Simulation summary

| formula | system | method | remark | result |
|---|---|---|---|---|
| CH2OH(ads) on TiN(100) with N/Ti termination | - | rev-vdW-DF2 | - | minimum bond length from adsorbed-species carbon to surface titanium 2.25 Å; minimum bond length from adsorbed-species oxygen to surface titanium 2.22 Å; r(C–H) within the adsorbate 1.10 Å; r(C–O) within the adsorbate 1.50 Å; r(O–H) within the adsorbate 0.97 Å |
| acetylacetonate adlayer on the Al/Rh-terminated RhAl(110) slab | 1.01 nm² cell, acac: acetylacetonate | r2SCAN+rVV10//rev-vdW-DF2 | not checked against measurements | mean energy of formation per adspecies at a surface density of 1.0 nm⁻², relative to CH4(g), H2O(g) and H2(g) 4.87 eV; mean energy of formation per adspecies at a surface density of 2.0 nm⁻², relative to CH4(g), H2O(g) and H2(g) 4.70 eV; mean energy of formation per adspecies at a surface density of 3.0 nm⁻², relative to CH4(g), H2O(g) and H2(g) 4.78 eV; mean energy of formation per adspecies at a surface density of 4.0 nm⁻², relative to CH4(g), H2O(g) and H2(g) 5.03 eV |
| gas-phase dissociation SbPhCl2 → SbPhCl + Cl | - | ωB97M-V//ωB97X-D3(BJ) | not checked against measurements | BDE(0 K) 3.37 eV |
| pair of neutral P and Ru atoms in vacuum | head-on impact, CM-frame energies, lowest electronic state obtained | scalar-relativistic CCSD(T) | not checked against measurements | distance of closest approach at 1 eV 1.614 Å; distance of closest approach at 3 eV 1.553 Å; distance of closest approach at 10 eV 1.419 Å; distance of closest approach at 30 eV 1.236 Å; distance of closest approach at 100 eV 1.002 Å; distance of closest approach at 300 eV 0.775 Å |
| a free-standing (100) film of 8 cation layers cut from tetragonal (P42/nmc) Hf0.5Zr0.5O2 | indexed on a 3.6 × 3.6 × 5.2 Å cell, Hf and Zr in alternate planes, at +3% biaxial strain, bare | r2SCAN+rVV10 | not checked against measurements; it may have no barrier to the lower form; only metastable | average Bader charge on the cations of cation plane 1, counting inwards from the surface (mean of the two sides) 2.58 e; average Bader charge on the cations of cation plane 2, counting inwards from the surface (mean of the two sides) 2.64 e; average Bader charge on the cations of cation plane 3, counting inwards from the surface (mean of the two sides) 2.68 e; average Bader charge on the cations of cation plane 4, counting inwards from the surface (mean of the two sides) 2.67 e |
| bare, unpassivated (110) NiAl | In atom (in C2H6In; bonded to 2 C, and to 2 Ni and 2 Al of the surface) of reacted InMe3 (split into C2H6In (on Al and Ni) and CH3 (on Al and Ni)), at a coverage of 1.08/nm² | r2SCAN ΔSCF on r2SCAN+rVV10 geometries | not checked against measurements; other products may be lower | core-level In 3d5/2 binding-energy shift (relative to In bonded to 3 C in gaseous InMe3, after adding the adsorbate-free surface's work function) -2.03 eV; initial-state part of the In 3d5/2 shift (relative to In bonded to 3 C in gaseous InMe3, after adding the adsorbate-free surface's work function) 0.86 eV; final-state (screening) part of the In 3d5/2 shift (relative to In bonded to 3 C in gaseous InMe3, after adding the adsorbate-free surface's work function) -2.89 eV |
| baddeleyite (ZrO2) | Cr interstitial migration, path: the lowest for long-range travel along one line, charge +3 | r²SCAN | a rival form or path lies close; the supercell may bias an open shell's anisotropy; not checked against measurements | lowest principal value of the migration dipole tensor, P_saddle − ⟨P_ground⟩ with the ground state averaged over its orientations (positive when it dilates the lattice) -1.8 eV; intermediate principal value of the saddle-point elastic dipole tensor relative to the orientation-averaged ground state (positive = expansive) 10.8 eV; largest principal value of the saddle-point elastic dipole tensor relative to the orientationally averaged ground-state dipole tensor (positive for lattice expansion) 16.0 eV |
| CH3N(CH3)CH2CH2NCH3* → CH3N(CH3)CH2CH2NCH2* + H* on the Si-terminated CoSi2(111) surface | - | harmonic transition-state theory on rev-vdW-DF2 | this method missed its lab check on barriers | log10 of the forward rate constant in s⁻¹ at 200 °C 1.4; log10 of the forward rate constant in s⁻¹ at 300 °C 3.5; log10 of the forward rate constant in s⁻¹ at 400 °C 5.0; log10 of the site-normalized backward rate constant in s⁻¹ at unit coverages, 300 °C 6.3 |